Computed values

With HSE06+D3(BJ), we obtain for Mo2 S2 Se1 Te1 (space group Cm) a wavenumber of the lowest-lying optical phonon at the Brillouin zone centre (negative if imaginary) of 115.9 cm-1.

With SevenNet-l3i5 (machine-learned potential), we obtain for YNi2Ga4 (space group I4/mmm) a wavenumber of the lowest-lying optical phonon at the Brillouin zone centre (negative if imaginary) of 59.30 cm-1.

Calculations on F1 H2 K2 Na1 (space group Cm) (-1.2% biaxial strain in the (001) plane) with PBEsol yield a wavenumber of the lowest-lying optical phonon at the Brillouin zone centre (negative if imaginary) of 59.59 cm-1, a one-third of the trace of the high-frequency dielectric tensor of 2.643 and a directionally averaged long-wavelength refractive index of 1.626.

With PBEsol, we obtain for Al3 As2 In4 P5 (space group R3m) a wavenumber of the lowest-lying optical phonon at the Brillouin zone centre (negative if imaginary) of 30.46 cm-1.